Computed values

Q: What does r2SCAN meta-GGA give for tetragonal BaTiRuP2 (barium titanium ruthenium phosphide) (space group I-4m2, No. 119)?
A: The unscreened free-carrier plasma energy ħω_p is 3.60 eV, the smallest principal Drude plasma energy ħω_p is 1.76 eV, the lowest-energy plasmon is 12.78 eV, the solar absorptance at zero transmittance is 55 %, the visible light transmission (VLT) through a 10 nm film is 39 % and the width of the photon-energy range with hyperbolic dispersion is 0.12 eV.

Task: estimate the r2SCAN meta-GGA result for orthorhombic La2Rh8As (lanthanum rhodium arsenide) (space group Amm2, No. 38).
Answer: unscreened free-carrier plasma energy ħω_p 3.18 eV, smallest principal Drude plasma energy ħω_p 2.97 eV, lowest-energy plasmon 10.22 eV, plasmonic figure of merit −ε′/ε″ at 633 nm 0.45, solar absorptance at zero transmittance 33 % and visible light transmission (VLT) through a 10 nm film 22 %

Q: What does r2SCAN meta-GGA give for MgIr3Si7 (space group R-3c)?
A: The unscreened free-carrier plasma energy ħω_p is 2.80 eV, the lowest-energy plasmon is 21.59 eV, the solar absorptance at zero transmittance is 57 %, the visible light transmission (VLT) through a 10 nm film is 29 %, the width of the photon-energy range with hyperbolic dispersion is 0.00 eV and the average interband ε₂ between 800 and 2500 nm is 10.

Task: estimate the r2SCAN meta-GGA result for tetragonal intermetallic YNi2Al2 (space group I4/mmm, No. 139).
Answer: unscreened free-carrier plasma energy ħω_p 5.09 eV, smallest principal Drude plasma energy ħω_p 4.62 eV, lowest-energy plasmon 15.05 eV, plasmonic figure of merit −ε′/ε″ at 633 nm 0.63, solar absorptance at zero transmittance 36 % and visible light transmission (VLT) through a 10 nm film 40 %

Q: What does r2SCAN meta-GGA give for tetragonal Pd12Sn3As (palladium tin arsenide) (space group P4/mmm, No. 123)?
A: The unscreened free-carrier plasma energy ħω_p is 2.29 eV, the smallest principal Drude plasma energy ħω_p is 1.67 eV, the plasmonic figure of merit −ε′/ε″ at 633 nm is 0.23, the solar absorptance at zero transmittance is 35 %, the visible light transmission (VLT) through a 10 nm film is 14 % and the width of the photon-energy range with hyperbolic dispersion is 0.00 eV.

Task: estimate the r2SCAN meta-GGA result for tetragonal Ba2Ag4Sn3Sb (barium silver tin antimonide) (space group P-4m2, No. 115).
Answer: unscreened free-carrier plasma energy ħω_p 4.04 eV, smallest principal Drude plasma energy ħω_p 2.72 eV, lowest-energy plasmon 10.79 eV, plasmonic figure of merit −ε′/ε″ at 633 nm 0.38, solar absorptance at zero transmittance 41 % and visible light transmission (VLT) through a 10 nm film 45 %

Task: estimate the r2SCAN meta-GGA result for rhombohedral intermetallic Ba2Mg12Zn5 (space group R-3m, No. 166).
Answer: unscreened free-carrier plasma energy ħω_p 3.63 eV, smallest principal Drude plasma energy ħω_p 3.42 eV, lowest-energy plasmon 10.27 eV, plasmonic figure of merit −ε′/ε″ at 633 nm 1.0, solar absorptance at zero transmittance 25 % and visible light transmission (VLT) through a 10 nm film 22 %

Task: estimate the r2SCAN meta-GGA result for tetragonal intermetallic SrMgPt2Ga (space group I-4m2, No. 119).
Answer: unscreened free-carrier plasma energy ħω_p 5.20 eV, smallest principal Drude plasma energy ħω_p 5.14 eV, lowest-energy plasmon 12.17 eV, plasmonic figure of merit −ε′/ε″ at 633 nm 0.38, solar absorptance at zero transmittance 38 % and visible light transmission (VLT) through a 10 nm film 37 %

Task: estimate the r2SCAN meta-GGA result for Cu3Au-type PaIr3.
Answer: unscreened free-carrier plasma energy ħω_p 5.81 eV, lowest-energy plasmon 15.05 eV, solar absorptance at zero transmittance 43 %, visible light transmission (VLT) through a 10 nm film 20 % and average interband ε₂ between 800 and 2500 nm 30

Q: What does r2SCAN meta-GGA give for Ag3O (space group P21/m)?
A: The unscreened free-carrier plasma energy ħω_p is 3.31 eV, the smallest principal Drude plasma energy ħω_p is 2.03 eV, the solar absorptance at zero transmittance is 60 %, the visible light transmission (VLT) through a 10 nm film is 43 %, the width of the photon-energy range with hyperbolic dispersion is 0.38 eV and the average interband ε₂ between 800 and 2500 nm is 8.7.

Q: What does r²SCAN+rVV10 give for tetragonal SrSn2Sb (strontium tin antimonide) (space group P4/mmm, No. 123)?
A: The unscreened free-carrier plasma energy ħω_p is 6.91 eV, the smallest principal Drude plasma energy ħω_p is 6.05 eV, the lowest-energy plasmon is 13.36 eV, the plasmonic figure of merit −ε′/ε″ at 633 nm is 1.3, the solar absorptance at zero transmittance is 21 % and the visible light transmission (VLT) through a 10 nm film is 21 %.

Task: estimate the r2SCAN meta-GGA result for cubic intermetallic ScHfCo4 (space group F-43m, No. 216).
Answer: unscreened free-carrier plasma energy ħω_p 3.64 eV, lowest-energy plasmon 15.13 eV, plasmonic figure of merit −ε′/ε″ at 633 nm 0.19, solar absorptance at zero transmittance 38 %, visible light transmission (VLT) through a 10 nm film 17 % and average interband ε₂ between 800 and 2500 nm 46

Task: estimate the r2SCAN meta-GGA result for hexagonal Zr4N3S (space group P6_3/mmc, No. 194).
Answer: unscreened free-carrier plasma energy ħω_p 4.38 eV, smallest principal Drude plasma energy ħω_p 3.01 eV, lowest-energy plasmon 15.76 eV, plasmonic figure of merit −ε′/ε″ at 633 nm 0.48, solar absorptance at zero transmittance 31 % and visible light transmission (VLT) through a 10 nm film 23 %

Task: estimate the r2SCAN meta-GGA result for tetragonal intermetallic IrPd2Pt9 (space group P4/mmm, No. 123).
Answer: unscreened free-carrier plasma energy ħω_p 6.02 eV, smallest principal Drude plasma energy ħω_p 5.46 eV, plasmonic figure of merit −ε′/ε″ at 633 nm 1.1, solar absorptance at zero transmittance 19 %, visible light transmission (VLT) through a 10 nm film 16 % and width of the photon-energy range with hyperbolic dispersion 0.00 eV

Task: estimate the r2SCAN meta-GGA result for orthorhombic intermetallic Cu3Ag (space group Cmmm, No. 65).
Answer: unscreened free-carrier plasma energy ħω_p 8.74 eV, smallest principal Drude plasma energy ħω_p 8.54 eV, lowest-energy plasmon 8.93 eV, plasmonic figure of merit −ε′/ε″ at 633 nm 1.7, solar absorptance at zero transmittance 18 % and visible light transmission (VLT) through a 10 nm film 44 %

Q: What does r2SCAN meta-GGA give for La2Pd3Zn (space group Fmmm)?
A: The unscreened free-carrier plasma energy ħω_p is 3.53 eV, the smallest principal Drude plasma energy ħω_p is 3.04 eV, the lowest-energy plasmon is 10.34 eV, the solar absorptance at zero transmittance is 45 %, the visible light transmission (VLT) through a 10 nm film is 32 % and the width of the photon-energy range with hyperbolic dispersion is 0.00 eV.

Q: What does r2SCAN meta-GGA give for monoclinic intermetallic CaPdAl3 (space group P2_1/m, No. 11)?
A: The unscreened free-carrier plasma energy ħω_p is 4.86 eV, the smallest principal Drude plasma energy ħω_p is 3.72 eV, the lowest-energy plasmon is 14.29 eV, the plasmonic figure of merit −ε′/ε″ at 633 nm is 0.41, the solar absorptance at zero transmittance is 35 % and the visible light transmission (VLT) through a 10 nm film is 26 %.

Q: What does r2SCAN meta-GGA give for rhombohedral intermetallic Ce2Ir3Cu (space group R-3m, No. 166)?
A: The unscreened free-carrier plasma energy ħω_p is 2.41 eV, the lowest-energy plasmon is 13.27 eV, the plasmonic figure of merit −ε′/ε″ at 633 nm is 0.04, the solar absorptance at zero transmittance is 36 %, the visible light transmission (VLT) through a 10 nm film is 14 % and the width of the photon-energy range with hyperbolic dispersion is 0.00 eV.

Q: What does r2SCAN meta-GGA give for orthorhombic intermetallic Rh2Ga (space group Pnma, No. 62)?
A: The unscreened free-carrier plasma energy ħω_p is 3.35 eV, the smallest principal Drude plasma energy ħω_p is 2.51 eV, the lowest-energy plasmon is 19.89 eV, the plasmonic figure of merit −ε′/ε″ at 633 nm is 0.30, the solar absorptance at zero transmittance is 34 % and the visible light transmission (VLT) through a 10 nm film is 16 %.

Q: What does r2SCAN meta-GGA give for trigonal intermetallic SrMgCu2Ga2 (space group P-3m1, No. 164)?
A: The unscreened free-carrier plasma energy ħω_p is 5.42 eV, the smallest principal Drude plasma energy ħω_p is 1.76 eV, the lowest-energy plasmon is 12.51 eV, the plasmonic figure of merit −ε′/ε″ at 633 nm is 0.10, the solar absorptance at zero transmittance is 36 % and the visible light transmission (VLT) through a 10 nm film is 28 %.

Task: estimate the r2SCAN meta-GGA result for orthorhombic intermetallic CaMgAuAl (space group Amm2, No. 38).
Answer: unscreened free-carrier plasma energy ħω_p 4.15 eV, smallest principal Drude plasma energy ħω_p 3.68 eV, lowest-energy plasmon 11.88 eV, plasmonic figure of merit −ε′/ε″ at 633 nm 0.07, solar absorptance at zero transmittance 37 % and visible light transmission (VLT) through a 10 nm film 25 %

Q: What does r2SCAN meta-GGA give for monoclinic intermetallic Pt2AuGa4 (space group C2/m, No. 12)?
A: The unscreened free-carrier plasma energy ħω_p is 6.63 eV, the smallest principal Drude plasma energy ħω_p is 4.87 eV, the lowest-energy plasmon is 14.88 eV, the plasmonic figure of merit −ε′/ε″ at 633 nm is 0.88, the solar absorptance at zero transmittance is 32 % and the visible light transmission (VLT) through a 10 nm film is 42 %.

Q: What does r2SCAN meta-GGA give for CuAu6In2 (space group P42/mnm)?
A: The unscreened free-carrier plasma energy ħω_p is 6.89 eV, the plasmonic figure of merit −ε′/ε″ at 633 nm is 1.4, the solar absorptance at zero transmittance is 21 %, the visible light transmission (VLT) through a 10 nm film is 31 %, the width of the photon-energy range with hyperbolic dispersion is 0.00 eV and the average interband ε₂ between 800 and 2500 nm is 49.

Task: estimate the r2SCAN meta-GGA result for tetragonal intermetallic Mg5NiCu4 (space group P4/mmm, No. 123).
Answer: unscreened free-carrier plasma energy ħω_p 7.45 eV, smallest principal Drude plasma energy ħω_p 7.15 eV, lowest-energy plasmon 13.73 eV, plasmonic figure of merit −ε′/ε″ at 633 nm 0.76, solar absorptance at zero transmittance 21 % and visible light transmission (VLT) through a 10 nm film 23 %

Task: estimate the r2SCAN meta-GGA result for monoclinic intermetallic YAu6In (space group C2/m, No. 12).
Answer: unscreened free-carrier plasma energy ħω_p 5.17 eV, smallest principal Drude plasma energy ħω_p 4.47 eV, lowest-energy plasmon 11.05 eV, plasmonic figure of merit −ε′/ε″ at 633 nm 0.89, solar absorptance at zero transmittance 30 % and visible light transmission (VLT) through a 10 nm film 27 %

Task: estimate the r²SCAN+rVV10 result for orthorhombic La2PSe (space group Pmmn, No. 59).
Answer: unscreened free-carrier plasma energy ħω_p 3.92 eV, smallest principal Drude plasma energy ħω_p 3.17 eV, lowest-energy plasmon 1.50 eV, interband threshold energy Eib 2.04 eV, width of the transparency window above the plasmon 0.54 eV and solar absorptance at zero transmittance 58 %

Q: What does r2SCAN meta-GGA give for orthorhombic intermetallic AgAu2Zn (space group Imm2, No. 44)?
A: The unscreened free-carrier plasma energy ħω_p is 8.38 eV, the smallest principal Drude plasma energy ħω_p is 7.84 eV, the plasmonic figure of merit −ε′/ε″ at 633 nm is 3.4, the solar absorptance at zero transmittance is 18 %, the visible light transmission (VLT) through a 10 nm film is 49 % and the width of the photon-energy range with hyperbolic dispersion is 0.00 eV.

Q: What does r2SCAN meta-GGA give for orthorhombic intermetallic Sr2PdAuGa4 (space group Amm2, No. 38)?
A: The unscreened free-carrier plasma energy ħω_p is 4.49 eV, the smallest principal Drude plasma energy ħω_p is 3.73 eV, the lowest-energy plasmon is 12.22 eV, the plasmonic figure of merit −ε′/ε″ at 633 nm is 0.53, the solar absorptance at zero transmittance is 39 % and the visible light transmission (VLT) through a 10 nm film is 38 %.

Q: What does r2SCAN meta-GGA give for MgZr2Pd3 (space group P4/mmm)?
A: The unscreened free-carrier plasma energy ħω_p is 5.09 eV, the smallest principal Drude plasma energy ħω_p is 4.01 eV, the lowest-energy plasmon is 11.86 eV, the plasmonic figure of merit −ε′/ε″ at 633 nm is 0.72, the solar absorptance at zero transmittance is 35 % and the visible light transmission (VLT) through a 10 nm film is 44 %.

Q: What does r2SCAN meta-GGA give for hexagonal Mn4GaSiC2 (space group P-6m2, No. 187)?
A: The unscreened free-carrier plasma energy ħω_p is 2.82 eV, the smallest principal Drude plasma energy ħω_p is 2.22 eV, the lowest-energy plasmon is 13.93 eV, the solar absorptance at zero transmittance is 46 %, the visible light transmission (VLT) through a 10 nm film is 18 % and the width of the photon-energy range with hyperbolic dispersion is 0.00 eV.

Q: What does r2SCAN meta-GGA give for rock-salt ErAs?
A: The unscreened free-carrier plasma energy ħω_p is 2.03 eV, the lowest-energy plasmon is 11.52 eV, the solar absorptance at zero transmittance is 63 %, the visible light transmission (VLT) through a 10 nm film is 40 % and the average interband ε₂ between 800 and 2500 nm is 5.8.

Q: What does r2SCAN meta-GGA give for MoIrZn (space group P4mm)?
A: The unscreened free-carrier plasma energy ħω_p is 5.26 eV, the smallest principal Drude plasma energy ħω_p is 3.53 eV, the lowest-energy plasmon is 14.14 eV, the solar absorptance at zero transmittance is 39 %, the visible light transmission (VLT) through a 10 nm film is 11 % and the width of the photon-energy range with hyperbolic dispersion is 0.00 eV.